Computed values

1. C (space group Fd-3m), Co on C's site, charge -2, spin 3/2, about Td symmetry, nucleus: C with 4 C at 1.52 to 1.54 Å, 5.06 Å from the atom with the most spin, mean of 12 alike: DD-PBE0 on HSE06 geometries isotropic ¹³C hyperfine coupling constant 0.75 MHz, ¹³C anisotropic hyperfine parameter b (A∥ = a + 2b) 0.24 MHz, site spin magnetisation (Voronoi-cell integration) 0.003 electrons
2. 4H-SiC (space group No. 186), Si-Sc pair (Si(C)–Sc(Si)), 4H polytype, charge 0, spin 1/2, on the quasi-cubic site of C and the quasi-cubic site of Si, about C3v symmetry, nucleus: C with 3 Si at 1.82 to 1.86 Å and 1 Sc at 2.07 Å, 3.22 Å from the atom with the most spin, mean of 3 alike: r²SCAN on HSE06 geometries (remark: in a test radical the isotropic part was over 25% off the all-electron value) isotropic ¹³C hyperfine coupling constant 9.32 MHz, ¹³C anisotropic hyperfine parameter b (A∥ = a + 2b) 3.26 MHz